Calculated properties

According to r2SCAN meta-GGA, YAgAu2Ga2 (space group No. 164) has an Y 4d electron count per atom (filled states) of 2.1, a barycentre of the filled part of the Y 4d band referenced to the Fermi energy of -2.77 eV, an Ag 4d electron count per atom (filled states) of 9.8, a barycentre of the filled part of the Ag 4d band referenced to the Fermi energy of -5.10 eV, an Au 5d electron count per atom (filled states) of 9.5 and a barycentre of the filled part of the Au 5d band referenced to the Fermi energy of -5.30 eV.